First-principles data

r2SCAN meta-GGA predicts that a peroxide center from intrinsic hole trapping (q = +2) in amorphous indium-gallium-zinc oxide with a metal atom ratio of 3:1:2 (on atoms within a few Å of an O site at the VBM, initially bonded to Zn (1.96 Å), In (2.05 Å) and In (2.07 Å)) (remark: a learned potential made the glass; not checked against measurements, and a related check on crystals missed; one site in one model; the holes would rather be in the valence band) has a transition level below conduction band (+2/0) of 1.18 eV and a transition level above valence band (+2/0) of -0.11 eV.

RPBE//r2SCAN+rVV10 gives the reaction O-H* + MoO2Cl2 → O-MoO2Cl* + HCl (first ligand exchange) on amorphous HfO2 surface with an OH density of 6.7 nm⁻² (1.19 nm² slab cell) (remark: not checked against measurements; one patch of a glass that a learned potential made; other bonds change too) a reaction energy (from the separated reactants to the separated products) of -0.04 eV, a reaction energy (from the separated reactants to the adsorbed products, before desorption) of -0.01 eV and a desorption energy of the gaseous product of -0.03 eV.

r2SCAN on HSE06 geometries gives the complex formed by a fluorine dopant on an oxygen site and a missing silicon atom in quartz (SiO2) (#154) (charge -2, spin 1/2, about C1 symmetry, nucleus: Si with 4 O at 1.61 to 1.62 Å, 4.23 Å from the atom with the most spin) (remark: HSE06, which gave the structure, may spread the hole too far; the isotropic part lacks core polarization) an isotropic ²⁹Si hyperfine coupling a of -4.64 MHz and an axial ²⁹Si hyperfine coupling b (A∥ = a + 2b) of -0.57 MHz.

DFT (PBEsol) predicts that C atoms dispersed at random in the lattice interstices of Ir (#225) (5.8 defects per 100 lattice sites) has a shortest distance from C to the nearest C of 2.81 Å, a shortest distance from C to the nearest Ir of 1.97 Å and a shortest distance from Ir to the nearest Ir of 2.59 Å.